Calculated properties

tetragonal Mg$_2$PoTe (I$\bar{4}$2d); r2SCAN+rVV10; formation energy -0.88 eV per atom
tetragonal Mg$_3$Pt$_5$O$_8$ (P$\bar{4}$m2); r2SCAN; net magnetic moment 0.00 μB per atom
triclinic KHCO$_3$ (P$\bar{1}$), start: r²SCAN; GW (G₀W₀@r2SCAN); computed band gap 9.00 eV
orthorhombic Pt$_3$Br$_2$Cl$_4$ (Immm); HSE06; computed band gap 1.93 eV
Fe4Pt9Au3 (Pm-3m); r2SCAN; formation energy -0.20 eV per atom
tetragonal Rb$_2$PbTa$_2$O$_7$ (I4/mmm); r2SCAN; density 7.78 g/cm³; energy above competing phases -3 meV/atom; cohesive energy 5.93 eV/atom
triclinic Na$_4$GeO$_3$(O$_2$) (P$\bar{1}$); r2SCAN; net magnetic moment 0.00 μB per atom
orthorhombic KAlH$_4$ (Cmcm); r2SCAN; formation energy -0.26 eV per atom [expt.: KAlH4 (Pnma): formation enthalpy -183.7 kJ/mol (single crystal, 298 K)]
cubic RhPdZn$_2$ (Fm$\bar{3}$m); r2SCAN; volume 13.5 Å³ per atom
Ca6La3Os (P63/mmc); r2SCAN; volume 40.1 Å³ per atom
Mn3TeO6 (R-3); r2SCAN+rVV10; largest atomic moment 4.10 μB; magnetisation 0.00 T; lead of parallel spins over the best other order -30 meV per magnetic atom
K2ZnO2 (Ibam); r2SCAN; volume 16.7 Å³ per atom